Relaxed structures from a DFT study of these cases:
- an O vacancy with added H near the interface of amorphous SiO2 on amorphous InGaZnO4 (model 2)
- an O vacancy near the interface of amorphous SiO2 on amorphous InGaZnO4 (model 2)

They can include metastable forms and reference structures, such as a clean host or a free molecule. Learned potentials proposed many of the starting structures, and made any amorphous part.

A periodic cell (Ga20HIn20O149Si35Zn20, charge +3), relaxed in r2SCAN:
245
Lattice="11 0 0 0 11 0 0 0 26.7144" pbc="T T T"
In 8.348 5.724 0.026
In 10.968 9.007 0.001
O 6.961 1.394 0.159
O 3.534 9.096 0.161
O 7.271 3.872 0.527
Zn 10.749 3.536 0.616
O 6.691 6.865 0.715
Zn 5.808 0.097 0.912
O 6.739 9.441 0.894
O 9.627 10.543 0.856
Ga 2.516 10.527 1.099
Zn 2.653 7.597 1.206
O 9.749 7.872 1.301
Zn 2.425 2.539 1.717
O 3.917 6.274 1.675
O 4.153 0.151 1.813
O 1.429 9.194 1.811
O 9.707 2.483 2.02
O 1.084 4.077 1.993
O 9.055 5.362 2.051
Zn 10.496 0.644 2.225
O 1.496 0.889 2.207
In 8.467 9.257 2.218
Zn 10.707 6.579 2.286
In 7.915 3.489 2.597
In 5.696 6.689 2.551
O 3.565 3.327 2.993
O 1.45 6.854 3.017
In 2.802 5.231 3.12
O 6.599 2.134 3.448
O 7.423 7.723 3.395
Ga 4.538 10.4 3.488
O 9.006 10.871 3.496
O 6.76 5.134 3.639
Ga 1.627 8.62 3.611
In 0.022 3.417 3.662
O 6.35 10.315 3.745
Ga 8.47 6.062 3.768
O 3.52 8.876 3.761
Zn 1.888 0.785 4.169
Zn 4.814 2.518 4.16
O 9.978 6.935 4.333
Ga 7.398 0.759 4.399
O 9.223 4.147 4.407
O 4.463 6.338 4.38
O 3.788 0.731 4.582
O 0.902 10.004 4.615
O 0.439 1.816 4.859
O 1.522 4.666 4.949
Zn 6.933 8.761 5.031
Zn 10.172 0.188 5.11
Ga 5.762 5.266 5.339
Ga 3.779 7.781 5.418
O 8.678 1.373 5.634
O 1.834 7.783 5.628
O 4.506 3.857 5.746
In 0.293 6.271 5.759
O 5.109 9.062 5.963
O 6.795 6.816 6.072
O 6.191 1.083 6.188
O 8.242 9.653 6.166
Ga 2.687 3.966 6.257
In 9.082 3.267 6.388
O 7.122 4.293 6.365
In 4.426 0.064 6.503
Ga 1.129 9.489 6.461
O 0.01 10.957 6.939
O 2.528 2.264 6.952
O 9.734 5.356 7.001
O 4.186 6.714 6.978
Zn 6.14 2.805 7.212
Ga 7.89 5.855 7.235
O 2.739 9.988 7.21
Zn 7.852 0.424 7.274
Ga 0.827 1.52 7.431
Zn 5.763 7.831 7.437
O 10.872 8.341 7.468
Ga 9.035 8.878 7.584
O 10.727 2.961 7.71
O 1.931 5.107 7.655
O 7.954 2.255 8.15
Ga 3.1 6.361 8.358
O 8.343 7.373 8.382
Zn 0.141 4.648 8.52
O 4.542 0.533 8.598
Zn 3.246 2.155 8.8
O 5.23 3.174 8.876
O 8.312 10.083 8.859
O 7.224 5.266 8.953
O 5.391 8.586 9.108
In 3.578 9.671 9.11
O 1.523 1.138 9.158
O 2.287 7.833 9.158
Ga 0.452 7.89 9.192
O 10.712 6.26 9.623
Ga 8.537 2.622 9.832
Ga 5.68 4.7 9.792
O 4.194 5.88 9.795
Ga 8.761 6.007 9.809
Zn 9.6 10.581 10.223
In 5.347 1.408 10.345
O 9.863 1.445 10.302
In 6.989 8.908 10.365
O 9.186 4.253 10.467
O 10.974 9.101 10.547
Ga 0.628 1.868 10.551
O 3.609 2.521 10.735
O 0.977 3.662 10.931
O 3.354 10.464 10.986
O 7.238 2.075 11.113
H 0.115 6.309 11.236
O 8.181 7.113 11.174
O 5.947 10.612 11.305
Ga 4.033 6.849 11.391
O 5.98 4.812 11.625
Ga 2.698 3.745 11.673
O 8.505 9.76 11.703
In 1.531 9.984 11.744
Zn 10.384 4.319 11.995
O 5.547 7.822 11.965
O 0.847 0.942 12.136
O 2.858 8.109 12.13
O 10.965 6.316 12.225
O 3.074 5.505 12.288
In 9.675 8.146 12.369
In 7.394 0.357 12.636
Zn 6.884 3.384 12.604
In 4.418 9.654 12.69
In 6.919 6.323 12.797
Zn 1.615 6.964 13.152
O 2.643 3.239 13.435
O 0.442 8.806 13.394
O 8.143 4.617 13.511
O 6.107 1.956 13.599
O 10.406 3.433 13.733
O 8.983 0.691 13.833
O 2.491 10.331 13.755
In 0.979 1.976 13.917
O 8.434 7.362 13.905
O 5.702 10.531 14.096
In 3.509 4.895 14.32
O 5.338 6.066 14.319
Si 1.214 9.742 14.537
Si 9.175 4.025 14.66
Si 5.6 1.002 14.826
O 0.19 10.953 14.931
O 2.189 6.424 15.02
Si 9.536 10.934 15.117
O 8.993 9.428 15.243
O 4.111 1.375 15.321
Si 8.251 8.015 15.394
O 8.315 2.958 15.492
O 4.085 8.091 15.533
Si 5.357 7.086 15.621
O 6.647 8.028 15.626
O 1.632 2.392 15.76
O 9.803 5.045 15.761
O 1.535 8.854 15.823
O 6.614 1.088 16.091
Si 2.594 7.658 16.055
Si 3.145 2.309 16.213
O 3.905 3.863 16.177
O 9.217 0.7 16.488
Si 8.012 1.775 16.553
O 8.87 7.24 16.64
O 5.179 6.082 16.875
Si 9.375 5.793 17.157
Si 4.692 4.648 17.448
O 2.658 7.397 17.622
O 3.15 1.893 17.745
O 5.926 3.76 17.902
O 8.201 4.989 17.91
O 8.02 2.335 18.054
O 10.55 6.065 18.215
O 0.721 0.742 18.425
Si 7.412 3.738 18.565
O 3.643 4.812 18.628
Si 1.981 1.722 18.851
Si 2.604 7.863 19.189
O 1.376 3.152 19.29
O 9.808 9.745 19.265
O 3.009 9.407 19.427
Si 10.831 10.991 19.576
O 1.13 7.511 19.71
Si 10.869 6.514 19.755
O 2.839 1.024 20.032
O 3.639 6.991 20.047
Si 3.816 5.4 20.146
O 7.403 3.779 20.167
O 9.944 1.099 20.382
O 9.701 7.396 20.464
Si 2.534 10.517 20.528
O 0.174 5.143 20.576
Si 9.267 8.953 20.625
O 0.938 10.382 20.601
Si 1.279 3.958 20.694
O 5.303 5.191 20.651
O 2.706 4.655 21.04
O 7.676 9.005 20.987
Si 6.503 4.41 21.366
Si 9.377 0.559 21.811
O 0.988 2.838 21.823
O 7.754 0.513 21.896
O 9.8 9.946 21.857
O 3.147 10.375 21.988
O 7.35 5.46 22.215
Si 7.212 9.99 22.221
O 5.842 3.252 22.27
O 5.622 9.859 22.318
O 10.011 1.491 22.971
Si 4.364 10.585 23.005
Si 0.433 2.241 23.2
O 4.805 1.099 23.338
O 9.604 4.96 23.408
O 8.804 7.38 23.364
Si 8.244 5.856 23.492
Si 5.264 2.609 23.608
O 7.8 9.713 23.723
O 1.344 1.191 24.066
O 3.92 3.348 24.206
O 0.45 3.449 24.269
O 0.922 5.991 24.301
Si 8.844 8.649 24.363
O 3.876 9.935 24.398
Si 10.761 4.875 24.501
O 6.418 2.759 24.76
O 3.174 7.365 24.845
O 10.281 9.182 24.805
O 7.504 5.598 24.881
Si 2.031 6.364 25.412
O 5.556 8.295 25.441
Si 3.984 8.671 25.374
Si 1.159 1.279 25.677
Si 3.441 3.518 25.732
O 8.154 8.152 25.788
O 2.736 4.954 25.946
O 10.212 4.9 26.057
O 10.725 1.832 26.241
O 2.344 2.358 26.295
O 1.465 10.824 26.315
Si 6.34 2.865 26.374
Si 6.72 8.214 26.521
O 1.269 7.136 26.625
Zn 8.937 1.091 26.705
O 4.74 3.158 26.694

A periodic cell (Ga20In20O149Si35Zn20, charge +2), relaxed in r2SCAN:
244
Lattice="11 0 0 0 11 0 0 0 26.7144" pbc="T T T"
In 8.367 5.747 0.038
In 10.969 9.018 0.01
Zn 8.975 1.183 0.174
O 6.958 1.427 0.216
O 3.534 9.084 0.161
O 7.261 3.908 0.531
Zn 10.754 3.537 0.592
O 6.695 6.88 0.712
O 6.752 9.455 0.897
O 9.662 10.545 0.897
Zn 5.828 0.116 0.957
Ga 2.522 10.515 1.103
Zn 2.648 7.578 1.21
O 9.743 7.852 1.288
Zn 2.417 2.528 1.715
O 3.926 6.259 1.67
O 4.159 0.13 1.828
O 1.431 9.185 1.817
O 9.633 2.433 1.917
O 1.067 4.054 1.98
O 9.065 5.347 2.055
O 1.517 0.87 2.2
In 8.477 9.253 2.223
Zn 10.523 0.628 2.311
Zn 10.703 6.58 2.308
In 5.703 6.683 2.549
In 7.89 3.473 2.593
O 3.563 3.319 2.98
O 1.469 6.843 2.983
In 2.815 5.225 3.135
O 7.44 7.707 3.393
O 6.582 2.114 3.463
Ga 4.54 10.382 3.505
O 8.995 10.863 3.511
O 6.752 5.122 3.629
Ga 1.634 8.596 3.622
In 0.011 3.443 3.657
Ga 8.47 6.037 3.777
O 3.525 8.858 3.768
O 6.352 10.3 3.752
Zn 1.89 0.757 4.176
Zn 4.795 2.504 4.169
O 10.006 6.873 4.333
Ga 7.383 0.748 4.432
O 9.187 4.094 4.38
O 4.456 6.324 4.373
O 3.785 0.712 4.599
O 0.9 9.976 4.626
O 0.38 1.762 4.732
O 1.495 4.646 4.943
Zn 6.95 8.742 5.04
Zn 10.147 0.142 5.143
Ga 5.745 5.243 5.338
Ga 3.787 7.766 5.429
O 1.841 7.754 5.618
O 8.674 1.355 5.659
O 4.47 3.846 5.724
In 0.284 6.259 5.837
O 6.785 6.791 6.046
O 5.121 9.046 5.965
O 8.294 9.632 6.135
O 6.198 1.053 6.206
Ga 2.659 3.94 6.257
In 9.078 3.253 6.398
O 7.091 4.264 6.352
In 4.429 0.04 6.526
Ga 1.129 9.456 6.477
O 2.518 2.235 6.95
O 0.03 10.944 6.945
O 9.686 5.318 6.959
O 4.198 6.694 6.977
Zn 6.157 2.777 7.239
Ga 7.867 5.832 7.229
O 2.744 9.954 7.218
Zn 7.87 0.408 7.307
Zn 5.783 7.81 7.446
Ga 0.835 1.488 7.492
O 10.881 8.298 7.466
O 1.916 5.105 7.633
Ga 9.04 8.848 7.581
O 10.758 2.956 7.679
O 7.968 2.257 8.159
Ga 3.102 6.34 8.353
O 8.276 7.369 8.351
O 4.54 0.517 8.613
Zn 0.166 4.581 8.61
Zn 3.266 2.151 8.81
O 8.315 10.073 8.836
O 5.21 3.162 8.871
O 7.221 5.226 8.943
O 5.388 8.588 9.101
In 3.567 9.651 9.131
O 1.545 1.139 9.194
Ga 0.445 7.823 9.236
O 2.286 7.799 9.162
O 10.642 6.218 9.524
Ga 5.674 4.684 9.798
O 4.195 5.872 9.789
Ga 8.755 5.973 9.809
Ga 8.551 2.611 9.854
Zn 9.604 10.545 10.22
O 9.881 1.412 10.251
In 5.345 1.379 10.378
In 6.981 8.872 10.38
O 9.204 4.231 10.476
O 10.994 9.111 10.504
Ga 0.62 1.881 10.574
O 3.626 2.505 10.756
O 1.012 3.688 10.845
O 3.344 10.453 10.998
O 7.25 2.041 11.11
O 8.129 7.084 11.146
O 5.946 10.584 11.321
Ga 3.991 6.866 11.378
O 5.983 4.779 11.623
Ga 2.709 3.749 11.663
O 8.521 9.714 11.694
In 1.508 9.996 11.754
Zn 10.518 4.581 11.922
O 5.514 7.82 11.953
O 0.854 0.972 12.152
O 2.83 8.108 12.162
O 3.095 5.497 12.27
In 9.695 8.055 12.358
O 10.883 6.367 12.46
In 7.411 0.31 12.639
Zn 6.925 3.369 12.596
In 4.393 9.644 12.719
In 6.884 6.321 12.792
Zn 1.53 6.956 13.132
O 2.612 3.268 13.431
O 0.411 8.941 13.371
O 8.085 4.647 13.545
O 6.121 1.937 13.571
O 10.383 3.474 13.655
O 8.989 0.675 13.84
O 2.516 10.364 13.776
In 0.926 2.039 13.922
O 8.323 7.438 13.893
O 5.701 10.525 14.11
In 3.488 4.934 14.307
O 5.319 6.111 14.338
Si 1.217 9.794 14.534
Si 9.185 4.054 14.619
Si 5.606 1.01 14.811
O 0.206 0.008 14.972
O 2.191 6.443 15.03
Si 9.55 10.937 15.134
O 4.12 1.405 15.302
O 9.011 9.434 15.291
Si 8.216 8.045 15.397
O 8.356 2.966 15.473
O 4.068 8.136 15.549
Si 5.34 7.13 15.638
O 9.82 5.048 15.746
O 6.622 8.08 15.698
O 1.633 2.43 15.758
O 1.511 8.874 15.81
Si 2.574 7.684 16.045
O 6.616 1.12 16.078
Si 3.148 2.335 16.19
O 3.909 3.888 16.166
O 9.213 0.71 16.499
Si 8.021 1.798 16.533
O 8.85 7.233 16.616
O 5.153 6.121 16.891
Si 9.388 5.803 17.129
Si 4.688 4.672 17.435
O 2.63 7.421 17.618
O 3.159 1.902 17.723
O 5.935 3.8 17.887
O 8.232 5 17.918
O 8.014 2.354 18.041
O 10.564 6.099 18.188
O 0.732 0.748 18.414
Si 7.419 3.759 18.552
O 3.647 4.806 18.63
Si 1.994 1.73 18.828
Si 2.603 7.87 19.183
O 1.383 3.155 19.277
O 9.823 9.751 19.257
O 3.008 9.413 19.43
Si 10.839 0.004 19.565
Si 10.868 6.52 19.736
O 1.14 7.507 19.734
O 2.853 1.034 20.013
O 3.654 6.999 20.026
Si 3.812 5.407 20.14
O 7.394 3.795 20.157
O 9.944 1.107 20.369
O 9.7 7.402 20.449
O 0.153 5.137 20.548
Si 2.542 10.534 20.521
Si 9.274 8.96 20.613
O 0.945 10.408 20.601
Si 1.27 3.964 20.677
O 5.285 5.187 20.68
O 2.685 4.681 21.03
O 7.683 9.016 20.976
Si 6.504 4.412 21.368
Si 9.386 0.565 21.801
O 0.991 2.844 21.81
O 9.807 9.951 21.846
O 7.763 0.52 21.889
O 3.159 10.398 21.981
O 7.348 5.465 22.22
Si 7.222 9.998 22.215
O 5.869 3.244 22.28
O 5.631 9.868 22.316
O 10.025 1.494 22.959
Si 4.371 10.591 23.006
Si 0.445 2.247 23.193
O 4.816 1.101 23.351
O 9.61 4.969 23.395
O 8.805 7.387 23.361
Si 8.249 5.863 23.494
Si 5.281 2.61 23.619
O 7.813 9.719 23.713
O 1.361 1.201 24.057
O 3.938 3.358 24.206
O 0.459 3.461 24.252
O 0.928 6.001 24.284
Si 8.853 8.657 24.361
O 3.874 9.93 24.389
Si 10.767 4.885 24.488
O 6.427 2.752 24.779
O 3.19 7.361 24.835
O 10.295 9.17 24.803
O 7.521 5.606 24.888
Si 2.035 6.371 25.4
O 5.565 8.311 25.439
Si 3.989 8.671 25.374
Si 1.178 1.276 25.672
Si 3.449 3.526 25.73
O 8.158 8.168 25.784
O 2.73 4.957 25.934
O 10.22 4.911 26.043
O 10.756 1.841 26.231
O 2.366 2.355 26.286
O 1.488 10.819 26.303
Si 6.342 2.88 26.392
Si 6.726 8.231 26.523
O 1.275 7.147 26.608
O 4.743 3.183 26.699

A periodic cell (Ga20In20O149Si35Zn20, charge +2), relaxed in HSE06:
244
Lattice="11 0 0 0 11 0 0 0 26.7144" pbc="T T T"
In 10.98 9.072 0.019
O 3.561 9.099 0.11
Zn 8.997 1.194 0.215
O 6.947 1.413 0.215
O 7.221 3.891 0.525
Zn 10.759 3.537 0.552
O 6.695 6.861 0.708
Zn 5.839 0.07 0.926
O 6.797 9.433 0.884
O 9.729 10.594 0.976
Ga 2.55 10.523 1.071
Zn 2.68 7.605 1.153
O 9.789 7.923 1.31
Zn 2.428 2.549 1.706
O 3.923 6.303 1.7
O 4.197 0.073 1.827
O 9.573 2.474 1.846
O 1.502 9.159 1.801
O 1.058 4.067 1.959
O 9.033 5.376 2.019
O 1.608 0.857 2.124
In 8.505 9.276 2.224
Zn 10.701 6.591 2.268
Zn 10.525 0.727 2.426
In 7.869 3.486 2.587
In 5.703 6.703 2.553
O 3.559 3.36 2.977
In 2.824 5.251 3.138
O 1.435 6.819 3.062
O 7.415 7.736 3.38
O 6.577 2.149 3.496
Ga 4.517 10.389 3.525
O 8.903 10.853 3.541
In 10.994 3.499 3.621
O 6.745 5.145 3.627
Ga 1.649 8.591 3.605
Ga 8.441 6.075 3.725
O 3.515 8.862 3.82
O 6.307 10.315 3.815
Zn 1.869 0.698 4.116
Zn 4.771 2.519 4.173
O 0.21 1.614 4.309
O 9.966 6.895 4.292
Ga 7.357 0.761 4.442
O 9.183 4.103 4.355
O 4.452 6.338 4.386
O 3.749 0.718 4.615
O 0.893 9.931 4.625
O 1.471 4.605 4.953
Zn 6.949 8.771 5.053
Zn 10.068 0.081 5.167
Ga 5.746 5.267 5.345
Ga 3.783 7.769 5.462
O 8.645 1.368 5.678
O 4.469 3.872 5.727
In 0.285 6.27 5.713
O 1.832 7.739 5.68
O 5.111 9.054 6.005
O 6.785 6.802 6.054
O 8.321 9.644 6.15
O 6.17 1.069 6.244
Ga 2.671 3.954 6.28
In 9.042 3.268 6.368
O 7.099 4.286 6.362
In 4.417 0.044 6.541
Ga 1.136 9.47 6.49
O 0.086 0.015 6.883
O 9.708 5.358 6.9
O 2.502 2.249 6.956
O 4.201 6.7 7.003
Ga 7.883 5.857 7.23
O 2.746 9.962 7.247
Zn 7.851 0.433 7.332
Zn 6.162 2.799 7.266
Ga 0.834 1.523 7.549
Zn 5.78 7.818 7.468
O 10.874 8.397 7.53
O 10.75 2.99 7.586
Ga 9.032 8.867 7.614
O 1.959 5.088 7.659
O 7.975 2.284 8.181
Zn 0.114 4.675 8.438
Ga 3.106 6.348 8.379
O 8.278 7.375 8.35
O 4.528 0.525 8.638
Zn 3.27 2.162 8.839
O 5.21 3.182 8.895
O 7.228 5.244 8.943
O 8.3 10.088 8.857
O 5.396 8.608 9.124
In 3.574 9.648 9.149
O 1.533 1.206 9.233
O 2.278 7.801 9.177
Ga 0.439 7.841 9.258
O 10.624 6.23 9.502
Ga 5.684 4.705 9.812
O 4.209 5.895 9.813
Ga 8.747 5.98 9.833
Ga 8.552 2.622 9.879
Zn 9.587 10.55 10.248
O 9.887 1.421 10.253
In 5.358 1.386 10.384
In 6.96 8.881 10.42
O 9.187 4.243 10.507
O 10.989 9.118 10.54
Ga 0.61 1.891 10.641
O 3.658 2.504 10.794
O 1.027 3.659 10.98
O 3.313 10.415 11.012
O 7.25 2.033 11.125
O 8.119 7.098 11.162
O 5.927 10.594 11.341
Ga 3.993 6.854 11.417
O 6.011 4.791 11.631
Ga 2.736 3.72 11.728
O 8.499 9.715 11.711
In 1.494 9.986 11.792
Zn 10.522 4.591 11.941
O 5.51 7.82 11.98
O 0.843 0.956 12.2
O 2.832 8.09 12.194
O 3.127 5.473 12.306
In 9.678 8.065 12.382
O 10.87 6.39 12.458
Zn 6.922 3.367 12.614
In 7.387 0.3 12.665
In 4.376 9.64 12.726
In 6.884 6.321 12.815
Zn 1.513 6.963 13.159
O 0.402 8.935 13.4
O 2.639 3.265 13.498
O 6.13 1.924 13.593
O 8.074 4.64 13.585
O 10.371 3.46 13.681
O 2.506 10.345 13.795
O 8.958 0.624 13.873
In 0.93 2.057 13.948
O 8.307 7.448 13.911
O 5.676 10.523 14.113
In 3.493 4.948 14.343
O 5.324 6.116 14.364
Si 9.176 4.035 14.644
Si 1.208 9.79 14.559
Si 5.601 1 14.825
O 2.193 6.449 15.045
O 0.195 10.998 14.995
Si 9.544 10.912 15.164
O 4.124 1.409 15.319
O 9.028 9.405 15.34
Si 8.212 8.032 15.425
O 8.356 2.943 15.496
O 4.071 8.131 15.575
Si 5.342 7.13 15.664
O 6.621 8.08 15.729
O 1.633 2.405 15.785
O 9.824 5.023 15.767
O 1.515 8.873 15.832
O 6.612 1.095 16.089
Si 2.577 7.684 16.062
Si 3.151 2.334 16.205
O 3.902 3.89 16.187
O 9.203 0.689 16.523
Si 8.012 1.773 16.549
O 8.834 7.196 16.628
O 5.153 6.115 16.908
Si 9.391 5.779 17.144
Si 4.691 4.668 17.451
O 2.632 7.407 17.628
O 3.173 1.902 17.736
O 5.941 3.798 17.885
O 8.25 4.968 17.937
O 7.996 2.328 18.054
O 10.569 6.094 18.192
O 0.746 0.75 18.419
Si 7.417 3.74 18.558
O 3.661 4.805 18.651
Si 2.006 1.728 18.835
Si 2.61 7.864 19.188
O 9.839 9.751 19.245
O 1.4 3.153 19.285
O 3.013 9.406 19.418
Si 10.852 0.001 19.561
Si 10.878 6.517 19.734
O 1.15 7.498 19.736
O 2.863 1.025 20.013
O 3.66 7.001 20.037
O 7.384 3.783 20.158
Si 3.817 5.411 20.156
O 9.955 1.1 20.36
O 9.715 7.406 20.441
O 0.16 5.135 20.543
Si 2.55 10.524 20.509
Si 9.29 8.962 20.596
O 0.956 10.4 20.592
Si 1.277 3.966 20.678
O 5.284 5.189 20.702
O 2.685 4.689 21.039
O 7.701 9.014 20.954
Si 6.512 4.417 21.367
Si 9.399 0.561 21.789
O 0.991 2.852 21.808
O 9.816 9.95 21.831
O 7.779 0.511 21.882
O 3.175 10.374 21.962
O 7.369 5.483 22.185
Si 7.244 9.988 22.197
O 5.899 3.253 22.291
O 5.654 9.87 22.278
O 10.03 1.494 22.943
Si 4.395 10.585 22.968
Si 0.442 2.251 23.185
O 4.819 1.099 23.307
O 9.613 4.969 23.377
O 8.834 7.38 23.361
Si 8.258 5.865 23.467
Si 5.289 2.599 23.605
O 7.818 9.695 23.697
O 1.361 1.208 24.04
O 3.949 3.35 24.183
O 0.447 3.464 24.243
O 0.933 5.996 24.271
Si 8.86 8.647 24.361
O 3.922 9.918 24.352
Si 10.765 4.89 24.473
O 6.419 2.717 24.777
O 7.505 5.591 24.842
O 3.203 7.359 24.806
O 10.281 9.188 24.825
Si 4.016 8.662 25.336
Si 2.046 6.373 25.375
O 5.585 8.29 25.436
Si 1.187 1.276 25.654
Si 3.45 3.523 25.699
O 8.169 8.129 25.774
O 2.752 4.963 25.902
O 10.201 4.922 26.019
O 10.773 1.839 26.213
O 2.367 2.363 26.253
O 1.504 10.813 26.268
Si 6.323 2.848 26.386
Si 6.746 8.207 26.518
O 1.295 7.149 26.584
O 4.729 3.168 26.679
In 8.314 5.681 26.708

A periodic cell (Ga20HIn20O149Si35Zn20, charge +3), relaxed in HSE06:
245
Lattice="11 0 0 0 11 0 0 0 26.7144" pbc="T T T"
O 6.934 1.356 0.113
O 3.533 9.114 0.121
O 7.251 3.823 0.518
Zn 10.738 3.539 0.606
O 6.684 6.839 0.71
O 9.619 10.559 0.841
Zn 5.787 0.049 0.868
O 6.748 9.413 0.887
Ga 2.513 10.54 1.089
Zn 2.667 7.62 1.176
O 9.777 7.93 1.327
Zn 2.415 2.561 1.722
O 3.91 6.307 1.704
O 4.156 0.122 1.811
O 1.459 9.188 1.802
O 9.706 2.513 2.024
O 1.074 4.095 1.99
O 9.021 5.376 2.016
Zn 10.479 0.676 2.2
O 1.503 0.895 2.184
In 8.471 9.274 2.216
Zn 10.701 6.592 2.267
In 7.916 3.497 2.601
In 5.694 6.696 2.555
O 3.563 3.359 2.986
In 2.802 5.253 3.13
O 1.429 6.855 3.062
O 7.403 7.741 3.38
O 6.607 2.158 3.46
Ga 4.536 10.408 3.499
O 8.997 10.88 3.487
In 0.015 3.432 3.643
O 6.757 5.149 3.636
Ga 1.638 8.631 3.606
Ga 8.449 6.084 3.729
O 3.519 8.887 3.781
O 6.344 10.333 3.759
Zn 1.885 0.776 4.153
Zn 4.806 2.537 4.157
O 9.949 6.951 4.291
Ga 7.396 0.772 4.396
O 9.229 4.162 4.385
O 4.468 6.354 4.389
O 3.788 0.738 4.589
O 0.91 10 4.617
O 0.429 1.823 4.789
O 1.533 4.676 4.958
Zn 6.934 8.778 5.036
Zn 10.176 0.215 5.103
Ga 5.769 5.284 5.345
Ga 3.774 7.791 5.431
O 8.668 1.387 5.627
O 4.514 3.883 5.743
In 0.295 6.288 5.659
O 1.823 7.79 5.652
O 5.105 9.076 5.968
O 6.797 6.818 6.081
O 6.182 1.093 6.208
O 8.24 9.659 6.187
Ga 2.702 3.984 6.272
In 9.081 3.279 6.362
O 7.144 4.305 6.367
In 4.428 0.072 6.512
Ga 1.135 9.512 6.473
O 0.044 0.005 6.915
O 9.763 5.395 6.94
O 2.527 2.284 6.959
O 4.18 6.739 6.99
Zn 6.167 2.817 7.232
Ga 7.913 5.869 7.23
O 2.752 9.994 7.223
Zn 7.853 0.433 7.275
Zn 5.761 7.844 7.44
Ga 0.831 1.557 7.452
O 10.874 8.414 7.512
Ga 9.034 8.888 7.604
O 10.72 2.996 7.666
O 1.986 5.085 7.693
O 7.974 2.26 8.16
Zn 0.14 4.71 8.427
Ga 3.113 6.371 8.379
O 8.363 7.366 8.376
O 4.537 0.541 8.613
Zn 3.249 2.161 8.817
O 5.252 3.186 8.897
O 7.24 5.275 8.949
O 8.307 10.078 8.88
O 5.406 8.612 9.112
In 3.589 9.671 9.116
O 1.514 1.193 9.173
O 2.288 7.838 9.167
Ga 0.455 7.903 9.207
O 10.709 6.268 9.616
Ga 8.547 2.626 9.845
Ga 5.7 4.716 9.8
O 4.222 5.904 9.808
Ga 8.762 6.012 9.822
Zn 9.592 10.581 10.241
In 5.366 1.42 10.34
O 9.87 1.446 10.311
In 6.979 8.921 10.385
O 9.177 4.259 10.489
Ga 0.627 1.87 10.59
O 10.979 9.105 10.573
O 3.64 2.525 10.757
O 0.991 3.638 11.015
O 3.331 10.428 10.989
O 7.244 2.068 11.121
H 0.104 6.319 11.236
O 8.179 7.122 11.182
O 5.936 10.623 11.311
Ga 4.042 6.839 11.417
O 6.008 4.821 11.631
Ga 2.719 3.722 11.713
O 8.49 9.758 11.715
In 1.525 9.975 11.771
Zn 10.389 4.329 12.01
O 5.549 7.823 11.978
O 0.852 0.932 12.165
O 10.959 6.33 12.22
O 2.866 8.092 12.152
O 3.099 5.485 12.307
In 9.663 8.153 12.381
In 7.377 0.348 12.649
Zn 6.888 3.38 12.614
In 4.409 9.65 12.683
In 6.921 6.326 12.808
Zn 1.608 6.963 13.159
O 0.429 8.799 13.408
O 2.657 3.24 13.477
O 8.134 4.612 13.547
O 6.118 1.942 13.612
O 10.393 3.415 13.745
O 2.481 10.308 13.764
O 8.954 0.637 13.86
In 0.981 1.988 13.93
O 8.42 7.373 13.912
O 5.679 10.527 14.089
In 3.514 4.904 14.342
O 5.339 6.069 14.334
Si 1.204 9.732 14.549
Si 9.169 4.004 14.678
Si 5.598 0.989 14.83
O 0.181 10.939 14.943
O 2.196 6.424 15.025
Si 9.531 10.905 15.142
O 4.118 1.377 15.331
O 9.013 9.395 15.293
Si 8.247 7.997 15.414
O 8.317 2.932 15.508
Si 5.358 7.082 15.637
O 6.646 8.023 15.649
O 4.088 8.084 15.554
O 1.637 2.365 15.77
O 9.809 5.013 15.78
O 1.535 8.845 15.831
O 6.613 1.058 16.092
Si 2.595 7.653 16.062
Si 3.148 2.305 16.219
O 3.898 3.861 16.188
O 9.211 0.678 16.507
Si 8.004 1.747 16.56
O 8.852 7.195 16.644
O 5.179 6.072 16.881
Si 9.377 5.762 17.168
Si 4.691 4.641 17.454
O 2.653 7.384 17.625
O 3.157 1.893 17.75
O 5.926 3.754 17.897
O 8.216 4.951 17.927
O 7.997 2.304 18.062
O 10.549 6.055 18.219
O 0.733 0.741 18.426
Si 7.406 3.712 18.567
O 3.652 4.81 18.638
Si 1.99 1.718 18.853
Si 2.605 7.855 19.186
O 1.388 3.144 19.3
O 9.821 9.744 19.253
O 3.008 9.398 19.412
Si 10.841 10.988 19.569
O 1.135 7.501 19.707
Si 10.873 6.509 19.752
O 2.848 1.012 20.027
O 3.64 6.991 20.049
O 7.385 3.756 20.165
Si 3.818 5.403 20.151
O 9.951 1.093 20.37
O 9.711 7.399 20.455
Si 2.54 10.506 20.513
O 0.179 5.14 20.572
Si 9.278 8.953 20.607
O 0.946 10.378 20.592
Si 1.284 3.959 20.695
O 5.301 5.196 20.657
O 2.707 4.66 21.042
O 7.689 9.004 20.964
Si 6.496 4.402 21.358
Si 9.384 0.554 21.794
O 0.989 2.848 21.827
O 9.804 9.944 21.839
O 7.765 0.505 21.884
O 3.16 10.352 21.967
O 7.355 5.449 22.194
Si 7.228 9.983 22.201
O 5.831 3.252 22.263
O 5.639 9.86 22.287
O 10.011 1.488 22.954
Si 4.378 10.574 22.973
Si 0.425 2.244 23.194
O 4.801 1.09 23.31
O 9.596 4.96 23.404
O 8.795 7.368 23.358
Si 8.235 5.848 23.475
Si 5.251 2.598 23.59
O 7.804 9.7 23.706
O 1.331 1.197 24.062
O 3.908 3.33 24.189
O 0.427 3.446 24.266
O 0.914 5.981 24.3
Si 8.835 8.633 24.357
O 3.906 9.918 24.365
Si 10.748 4.875 24.498
O 6.401 2.745 24.743
O 3.171 7.363 24.823
O 10.264 9.168 24.809
O 7.478 5.583 24.85
Si 3.989 8.663 25.348
Si 2.033 6.363 25.397
O 5.554 8.271 25.445
Si 1.146 1.289 25.669
Si 3.432 3.513 25.71
O 8.147 8.127 25.777
O 2.75 4.959 25.922
O 10.187 4.901 26.046
O 10.709 1.832 26.229
O 2.324 2.373 26.281
O 1.456 10.836 26.308
Si 6.318 2.829 26.355
Si 6.721 8.186 26.518
Zn 8.916 1.05 26.622
O 1.279 7.139 26.609
O 4.725 3.138 26.671
In 8.291 5.655 26.708
In 10.963 9.018 26.71
